Within r2SCAN meta-GGA, a (112)-oriented ordered Hf0.875Zr0.125O2 surface (space group I-4m2, tetragonal) (top layer a half layer of O, then a half layer of Hf, a half layer of O and 4 O, from the bulk band edges) is found to have an E_vac − E_VBM of 6.80 eV.
Within r2SCAN meta-GGA, a (11-20)-oriented Zn3GaAlSe6 surface (space group R3, rhombohedral) (top layer Zn, then Zn2Se3, from the bulk band edges) is found to have an E_vac − E_VBM of 6.10 eV.
a (0001)-oriented YScO3 surface (space group R-3, rhombohedral) (top layer Y, then 3 O, from the bulk band edges) was studied in r2SCAN meta-GGA, where its E_vac − E_VBM equals 3.94 eV.
a (01-1)-oriented C2H16N4O18P2U2 surface (space group P-1, triclinic) (top layer O, then OHN, from the bulk band edges) was studied in HSE06 hybrid DFT, where its E_vac − E_VBM equals 8.78 eV.
Within r2SCAN meta-GGA, a (001)-oriented tetragonal double perovskite Sr2GaSbO6 surface (top layer GaSbO4, then Sr2O2, from the bulk band edges) is found to have an E_vac − E_VBM of 6.33 eV.
Within r2SCAN meta-GGA, the (331) surface of cubic HfO2 (space group Fm-3m) (ending in O over Hf, from the bulk band edges) is found to have an E_vac − E_VBM of 6.13 eV.
The (10-10) surface of Li8TaNb7O24 (space group R3) (ending in 4 O over Li4TaNb3O4, from the bulk band edges) was studied in HSE06 hybrid DFT, where its E_vac − E_VBM equals 9.08 eV.
a (001)-oriented BaCa2Ge3O9 surface (space group P-1, triclinic) (top layer O, then 2 O, from the bulk band edges) was studied in r2SCAN meta-GGA, where its E_vac − E_VBM equals 6.00 eV.
a (102)-oriented Ag2GaBS4 surface (space group I-4, tetragonal) (top layer S, then Ag2GaBS, from the bulk band edges) was studied in HSE06 hybrid DFT, where its E_vac − E_VBM equals 6.43 eV.
Within r2SCAN meta-GGA, a (010)-oriented BaTeF6 surface (space group Fdd2, orthorhombic) (top layer F, then F, from the bulk band edges) is found to have an E_vac − E_VBM of 8.77 eV.
a (21-31)-oriented La6MoO12 surface (space group R-3, rhombohedral) (top layer O, then O and 2 O, from the bulk band edges) was studied in HSE06 hybrid DFT, where its E_vac − E_VBM equals 6.40 eV.
a (01-12)-oriented MgSe surface (space group R3m, rhombohedral) (top layer a half layer of Mg, then Se, from the bulk band edges) was studied in r²SCAN+rVV10, where its E_vac − E_VBM equals 7.33 eV.
The (100) surface of K4SrU3O12 (space group Im-3m) (ending in O over SrU3O8, from the bulk band edges) was studied in HSE06 hybrid DFT, where its E_vac − E_VBM equals 6.40 eV.
Within HSE06 hybrid DFT, the (001) surface of BaYAgSe3 (space group Cmcm) (ending in half a plane of BaAgSe over Se, from the bulk band edges) is found to have an E_vac − E_VBM of 4.92 eV.
Within r2SCAN meta-GGA, a (001)-oriented Ti3Ni4Sb4 surface (space group I-42m, tetragonal) (top layer a half layer of Ni, then Sb, from the bulk band edges) is found to have an E_vac − E_VBM of 4.40 eV.
Within HSE06 hybrid DFT, a (014)-oriented PtSi3P2 surface (space group P1, triclinic) (top layer PtSi2.5P1.5 (out of PtSi3P2), then PtSi3P2, from the bulk band edges) is found to have an E_vac − E_VBM of 5.07 eV.
a (010)-oriented SrAl2Te2Se2 surface (space group Cccm, orthorhombic) (top layer a half layer of Sr, then Te, from the bulk band edges) was studied in r²SCAN+rVV10, where its E_vac − E_VBM equals 4.45 eV.
a (10-1)-oriented BaP2 surface (space group P21/c, monoclinic) (top layer Ba, then Ba and P, from the bulk band edges) was studied in HSE06 hybrid DFT, where its E_vac − E_VBM equals 3.36 eV.
a (010)-oriented ordered Ge0.3125Si0.6875 surface (space group P1, triclinic) (top layer Ge, then Ge, Si and Si, from the bulk band edges) was studied in HSE06 hybrid DFT, where its E_vac − E_VBM equals 4.86 eV.
a (20-1)-oriented Ni2PtS6 surface (space group C2/m, monoclinic) (top layer 3 S, then Ni2Pt, from the bulk band edges) was studied in HSE06 hybrid DFT, where its E_vac − E_VBM equals 5.91 eV.
The (110) surface of ZnBe3Te4 (space group P-43m) (ending in Be2Te2 over ZnBeTe2, from the bulk band edges) was studied in r2SCAN meta-GGA, where its E_vac − E_VBM equals 5.45 eV.
Within r²SCAN+U, a (10-10)-oriented BaFe4O7 surface (space group P63/m, hexagonal) (top layer BaFe2O4, then Fe4O6, from the bulk band edges) is found to have an E_vac − E_VBM of 5.51 eV.
a (001)-oriented RbEr2Cu3S5 surface (space group Cmcm, orthorhombic) (top layer RbCuS, then S, from the bulk band edges) was studied in HSE06 hybrid DFT (remark: 4f levels left out), where its E_vac − E_VBM equals 4.46 eV.
Within r2SCAN meta-GGA, the (112) surface of BaMnAsF (space group P4/nmm) (ending in BaAs over Mn2F2, from the bulk band edges) is found to have an E_vac − E_VBM of 3.57 eV.